Computed values

Crystal	Symmetry	lab value	Theory	Result
tantalum disulphide	Pnnm	TaS2 (hexagonal, P63/mmc): density 6.86 g/cm³	PBEsol	crystallographic density Dx 7.138 g/cm³; mean nearest-neighbour distance 2.416 Å; lattice parameter along the a axis 5.589 Å; lattice parameter b 6.184 Å; c 3.299 Å; average Ta-site bond length (6 nearest neighbors) 2.433 Å
Hf2IrNi	P4/mmm	-	PBEsol	crystallographic density Dx 15.61 g/cm³; mean nearest-neighbour distance 2.741 Å; lattice parameter along the a axis 3.107 Å; c 6.697 Å; average Ir-site bond length (8 nearest neighbors) 2.807 Å
Co4InP	P-6m2	-	PBE	crystallographic density Dx 8.590 g/cm³; mean nearest-neighbour distance 2.383 Å; lattice parameter along the a axis 4.107 Å; c 5.048 Å; average In-site bond length (11 nearest neighbors) 2.586 Å
Mg3S2Se	I-4m2	-	PBEsol	crystallographic density Dx 2.525 g/cm³; mean nearest-neighbour distance 2.472 Å; lattice parameter along the a axis 4.066 Å; c 17.19 Å; average Mg-site bond length (4 nearest neighbors) 2.488 Å
BaCaPd4Bi4	I4/mmm	-	r²SCAN	crystallographic density Dx 8.983 g/cm³; mean nearest-neighbour distance 2.946 Å; lattice parameter along the a axis 6.424 Å; c 12.89 Å; average Bi-site bond length (6 nearest neighbors) 2.930 Å
LiHAs2O6	R32	-	PBE+D3(BJ)	crystallographic density Dx 5.145 g/cm³; mean nearest-neighbour distance 1.688 Å; lattice parameter along the a axis 4.703 Å; c 12.83 Å
Co2GeSi	P21/m	-	PBE	crystallographic density Dx 7.257 g/cm³; mean nearest-neighbour distance 2.309 Å; lattice parameter along the a axis 5.393 Å; lattice parameter b 3.039 Å; c 6.103 Å; conventional unit cell angle β 90.20 °
WSiC2	P3m1	-	PBEsol	crystallographic density Dx 8.540 g/cm³; mean nearest-neighbour distance 1.930 Å; lattice parameter along the a axis 3.092 Å; c 22.16 Å; average W-site bond length (4 nearest neighbors) 2.039 Å